Computed values

Within r²SCAN+rVV10, a-Sn$_{19.7}$Ga$_{9.1}$Zn$_{9.1}$O$_{62.1}$ (remark: a learned potential made the glass) is found to have a harmonic c$_V$ at 500 K of 0.489 J/g·K and a harmonic c$_V$ at 600 K of 0.505 J/g·K.
a-Al$_{16.6}$Hf$_{11.6}$Si$_{7.9}$O$_{63.9}$ was studied in r²SCAN+rVV10 (remark: a learned potential made the glass), where its harmonic c$_V$ at 500 K equals 0.556 J/g·K and its harmonic c$_V$ at 600 K equals 0.584 J/g·K.
amorphous Fe74B15Hf11 was studied in DFT (r2SCAN) (remark: a learned potential made the glass), where its harmonic c$_V$ at 500 K equals 0.376 J/g·K and its harmonic c$_V$ at 600 K equals 0.381 J/g·K.
Within r²SCAN+rVV10, amorphous Al60Zr40 oxide (remark: a learned potential made the glass) is found to have a harmonic c$_V$ at 100 K of 0.191 J/g·K, a harmonic c$_V$ at 150 K of 0.321 J/g·K, a harmonic c$_V$ at 200 K of 0.431 J/g·K, a harmonic c$_V$ at 250 K of 0.518 J/g·K, a harmonic c$_V$ at 300 K of 0.584 J/g·K and a harmonic c$_V$ at 400 K of 0.672 J/g·K.